Compound  Space group  Case  Theory  a-axis length [Å]  Unit cell dimension b [Å]  Unit-cell edge length c [Å]  Mass density [g/cc]  Average distance from each atom to its closest neighbor [Å]  min. Ti–1NN distance [Å]  measured
orthorhombic lanthanum dititanate  No. 36  +1% biaxial strain parallel to (001)  r2SCAN  3.953  25.86  5.518  5.719  1.984  1.790  unstrained La2Ti2O7 (P21): density 5.6 g/cm³